Pd at the [001] Σ13 (510) symmetric tilt grain boundary in bcc Mo (Mo-site substitution at the site of greatest compression, GB area per solute 0.76 nm²) was studied in r2SCAN (remark: this method missed its lab check), where its segregation energy relative to a substitutional site in bulk Mo (negative = favorable segregation) equals -0.34 eV.